First-principles data

formula	case	functional	remark	(+1/-1) charge transition level above the a-InGaZnO₄ VBM [eV]
interstitial H near the interface of amorphous SiO2 on amorphous InGaZnO4	4.0 Å into the amorphous InGaZnO4 from interface 2, bonded to 1 O at charge +1, bonded to 1 Ga at charge -1	HISS	one site in one model; one charge is only metastable; the glass itself may hold the carrier; its depth differs with its charge; the same calculation in HSE06 missed its lab check	4.33